Simulation summary

r2SCAN run on excess nitrogen atom in a-W₄N, mean over cells, at the highest saddle of the easiest endless path (remark: a learned potential made the glass) finished: distance from N to the nearest host atom = 1.95 angstrom, coordination number of N = 4